According to r2SCAN+rVV10, a surface O atom (bonded to 3 Y, and to Mo of the adsorbate; 0.2 Å below the adsorbate-free surface's top heavy atom) beside reacted MoO2Cl2 (split into ClMoO2 (on O and Y) and Cl (on Y)) on fluorinated bixbyite Y$_2$O$_3$(111) at a bridging F coverage of 3.1 nm⁻² (θ = 0.52 nm⁻²) (remark: other products may be lower) has a shortest bond length O-Y of 2.40 Å, a longest bond length O-Y of 2.78 Å and a bond length O-Mo (to the adsorbate) of 1.82 Å.